First-principles data

With DFT (PBEsol), we obtain for Al5P3Sb2 in R3m (-3% biaxial strain in the (10-10) plane) (remark: without LO-TO splitting) a highest-frequency Γ mode without LO–TO splitting of 451 cm⁻¹.

With SevenNet-0 (machine-learned potential), we obtain for BaPtSi2Sn in #107 a θD^el of 183.1 K.

Calculations on AlNSc3 in #65 with hybrid DFT (HSE06) yield a volume of 17.3 Å3/atom.

With RPA@r²SCAN, we obtain for CTiZr in #156 a heat of formation of -0.61 eV/atom.

Calculations on AsGa2P in #156 ((0001) biaxial strain, ε = -1%) with DFT (r2SCAN) yield a strain energy Es of 2.845 meV/atom and a mean in-plane stress σ∥ (positive = tensile) of -2.005 GPa.

With DFT (PBEsol), we obtain for AlIn3Te6 in #146 a wavenumber of the lowest-lying optical phonon at the Brillouin zone centre (negative if imaginary) of 35.91 cm⁻¹.

Calculations on CrB-type BNb (+4.5% biaxial strain parallel to (010), zero out-of-plane strain) with PET-OMat-S (machine-learned potential) (remark: without LO-TO splitting) yield a highest-frequency Γ mode without LO–TO splitting of 506 cm⁻¹.

Calculations on AlInO6W in #149 ((10-10) biaxial strain, ε = +1%) with r²SCAN+D3(BJ) yield a ⟨ε∞⟩ of 5.275 and a direction-averaged n(0) of 2.297.

With r²SCAN+rVV10, we obtain for BeHg2S5SeZn3 in #8 a heat of formation of -0.72 eV/atom.

Calculations on Ni2P2Zr in #139 with MS-B86bl yield an average DOS within approximately ±0.2 eV of the Fermi level of 0.331 states/eV per atom.

With DFT (PBEsol), we obtain for AgAs2In3S2 in #115 (under 4.5 GPa pressure) (remark: without LO-TO splitting) a highest-frequency Γ mode without LO–TO splitting of 306 cm⁻¹.

With DFT (r2SCAN), we obtain for Au4InSn3 in #25 a volume of 22.7 Å3/atom.

Calculations on Au2S4SiZn in #31 ((001) biaxial strain, ε = -1.2%) with DFT (r2SCAN) yield a volume of 20.8 Å3/atom.

Calculations on AgGa4InS4Se4 in #111 (sheared by +0.75% between the [110] and [001] axes) with DFT (PBEsol) yield a wavenumber of the lowest-lying optical phonon at the Brillouin zone centre (negative if imaginary) of 39.90 cm⁻¹.

Calculations on Ir2CuAl in Fm-3m with MS0 yield a heat of formation of -0.37 eV/atom.

With hybrid DFT (HSE06), we obtain for K5AgO2S in P4/mmm a wavenumber of the lowest-lying optical phonon at the Brillouin zone centre (negative if imaginary) of 55.01 cm⁻¹.